{"formula": "gas-phase electron-impact dissociative ionization GeH(OH)₃ + e⁻ → H⁺ + Ge(OH)₃ + 2e⁻", "xc": "ωB97M-V//ωB97X-D3(BJ)", "remark": "not checked against measurements", "thermodynamic threshold energy at 0 K [eV]": 16.93}
{"formula": "the gas-phase dissociative electron attachment e⁻ + ReOBr → ReO + Br⁻", "xc": "PBE0-D3(BJ)//ωB97X-D3(BJ)", "remark": "not checked against measurements; a ground state's spin is unsure; lacks the spin-orbit correction", "thermodynamic threshold energy at 0 K [eV]": 0.78}
{"formula": "gas-phase dissociative ionization e⁻ + Si(NMe2)2(OiPr) → Si(NMe2)2 + OiPr⁺ (rearranged) + 2 e⁻", "xc": "PBE0-D3(BJ)//ωB97X-D3(BJ)", "remark": "not checked against measurements", "thermodynamic threshold energy at 0 K [eV]": 8.61}
{"formula": "gas-phase electron-impact dissociative ionization WH₂F₂ + e⁻ → H⁺ + WHF₂ + 2e⁻", "xc": "B2GP-PLYP-D3(BJ)//ωB97X-D3(BJ)", "remark": "not checked against measurements; a ground state's spin is unsure", "thermodynamic threshold energy at 0 K [eV]": 16.50}
{"formula": "gas-phase dissociative electron attachment e⁻ + Et2S → CH3CH2SCH2CH2⁻ (as loosely held pieces) + H", "case": "parent molecule: diethyl sulfide", "xc": "ωB97M-V//ωB97X-D3(BJ)", "remark": "not checked against measurements", "thermodynamic threshold energy at 0 K [eV]": 2.51}
{"formula": "gas-phase dissociative electron attachment e⁻ + SiF2(NEtMe) → SiF2 + NEtMe⁻", "xc": "PBE0-D3(BJ)//ωB97X-D3(BJ)", "remark": "not checked against measurements", "thermodynamic threshold energy at 0 K [eV]": 1.60}
{"formula": "dissociative electron capture by gaseous HONO to give NO₂⁻ and atomic hydrogen", "case": "parent molecule: nitrous acid", "xc": "CCSD(T)//ωB97X-D3(BJ)", "remark": "not checked against measurements", "thermodynamic threshold energy at 0 K [eV]": 1.08}
{"formula": "the gas-phase ion-pair formation e⁻ + Ru(acac)(cod) → Ru(cod)⁺ + acac⁻ + e⁻", "case": "acac: acetylacetonato, cod: 1,5-cyclooctadiene", "xc": "r2SCAN-D4//ωB97X-D3(BJ)", "remark": "not checked against measurements", "thermodynamic threshold energy at 0 K [eV]": 7.70}
{"formula": "gas-phase dissociative ionization e⁻ + InMe3(CO) → InMe2(CO) + CH3⁺ + 2 e⁻", "xc": "ωB97M-V//ωB97X-D3(BJ)", "remark": "not checked against measurements", "thermodynamic threshold energy at 0 K [eV]": 12.52}
{"formula": "the gas-phase dissociative electron attachment e⁻ + RuOF4 → RuF4⁻ + O", "xc": "CCSD(T)//ωB97X-D3(BJ)", "remark": "not checked against measurements; some of this molecule's thresholds have a large triples correction", "thermodynamic threshold energy at 0 K [eV]": -0.97}
{"formula": "dissociative electron capture by gaseous GeH₃(SiH₃) to give GeH₂(SiH₃)⁻ and atomic hydrogen", "xc": "CCSD(T)//ωB97X-D3(BJ)", "remark": "not checked against measurements", "thermodynamic threshold energy at 0 K [eV]": 1.50}
{"formula": "the gas-phase dissociative ionization e⁻ + Rh(Me-amd)(C2H4)2 → Rh(Me-amd)(C2H4) + C2H4⁺ + 2 e⁻", "case": "Me-amd: N,N'-dimethylacetamidinato", "xc": "B2GP-PLYP-D3(BJ)//ωB97X-D3(BJ)", "remark": "not checked against measurements", "thermodynamic threshold energy at 0 K [eV]": 12.06}
{"formula": "dissociative electron capture by gaseous OsOCl₂ to give OsCl₂ + O⁻", "xc": "PBE0-D3(BJ)//ωB97X-D3(BJ)", "remark": "not checked against measurements", "thermodynamic threshold energy at 0 K [eV]": 4.25}
{"formula": "gas-phase dissociative ionization e⁻ + InMe2(NH2) → InMe(NH2) + CH3⁺ + 2 e⁻", "xc": "PBE0-D3(BJ)//ωB97X-D3(BJ)", "remark": "not checked against measurements", "thermodynamic threshold energy at 0 K [eV]": 12.62}
{"formula": "the gas-phase dissociative electron attachment e⁻ + ZrCl3(NHMe) → ZrCl2(NHMe)⁻ + Cl", "xc": "r2SCAN-D4//ωB97X-D3(BJ)", "remark": "not checked against measurements", "thermodynamic threshold energy at 0 K [eV]": 4.35}
{"formula": "gas-phase dissociative ionization e⁻ + Ni(CO)3(CNMe) → Ni(CO)3 + CNMe⁺ + 2 e⁻", "case": "CNMe: methyl isocyanide", "xc": "ωB97M-V//ωB97X-D3(BJ)", "remark": "not checked against measurements", "thermodynamic threshold energy at 0 K [eV]": 12.53}